{"formula": "a-InGaZnO4 (cooling rate 270 K/ps)", "case": "O atom (bonded to 1 In, 1 Ga and 2 Zn; 2.82 Å from the defect) at an O vacancy (charge 0; the missing O was bonded to 2 In and 2 Zn; nearest metals Zn at 1.5 Å, Zn at 1.9 Å, In at 1.9 Å, In at 2.4 Å and Ga at 3.5 Å)", "xc": "r2SCAN", "remark": "such values missed their lab check; a learned potential made the glass", "¹⁷O quadrupolar coupling constant C_Q [MHz]": 3.39, "electric-field-gradient (EFG) asymmetry η": 0.24}
{"formula": "amorphous indium gallium zinc oxide with an atomic ratio of In:Ga:Zn = 1:1:2", "case": "O atom (bonded to 2 In and 2 Zn; 2.57 Å from the defect) at an O vacancy (charge 0; the missing O was bonded to 1 In and 3 Zn; nearest metals In at 1.6 Å, Zn at 1.8 Å, Zn at 2.3 Å, Zn at 2.4 Å and Ga at 3.6 Å)", "xc": "r2SCAN", "remark": "such values missed their lab check; a learned potential made the glass", "¹⁷O quadrupolar coupling constant C_Q [MHz]": 2.80, "electric-field-gradient (EFG) asymmetry η": 0.32}
{"formula": "amorphous indium gallium zinc oxide with an atomic ratio of In:Ga:Zn = 2:1:1", "case": "O atom (bonded to 1 In, 2 Ga and 1 Zn; 2.52 Å from the defect) at an O vacancy holding one H (charge +1; as H on metal; the missing O was bonded to 2 Ga and 1 Zn; nearest metals Ga at 1.8 Å, Zn at 1.9 Å, Ga at 2.6 Å, Ga at 2.7 Å and Ga at 3.7 Å)", "xc": "r2SCAN", "remark": "such values missed their lab check; a learned potential made the glass", "¹⁷O quadrupolar coupling constant C_Q [MHz]": 4.03, "electric-field-gradient (EFG) asymmetry η": 0.34}
{"formula": "amorphous indium gallium zinc oxide with an atomic ratio of In:Ga:Zn = 3:1:2", "case": "O atom (bonded to 2 In and 2 Ga at 1.88 to 2.58 Å), defect-free, quenched sample 7", "xc": "LAK on r2SCAN geometries", "remark": "such values missed their lab check; a learned potential made the glass", "¹⁷O quadrupolar coupling constant C_Q [MHz]": 3.47}